| Compound | Space group | Case | Method | Remark | Net spin on the atom (in its Voronoi cell) [electrons] |
|---|---|---|---|---|---|
| o-HfO2 | Pca2_1, #29 | Al(Hf)-F(O) complex, charge +1, spin 1/2, on the O site with 3 Hf at a mean 2.10 Å, about C1 symmetry, nucleus: Hf with 7 O at 2.08 to 2.24 Å, 3.6 Å from the atom with the most spin | PBEsol on HSE06 geometries | a lower, rearranged state exists; the electron may be partly the host's own | -0.001 |
| diamond cubic Si | Fd-3m | Ga on Si's site next to interstitial Cr, charge +1, spin 2, about Cs symmetry, nucleus: Si with 4 Si at 2.33 to 2.42 Å and 1 Cr at 2.52 Å, 2.52 Å from the atom with the most spin, mean of 2 alike | r2SCAN on HSE06 geometries | - | 0.071 |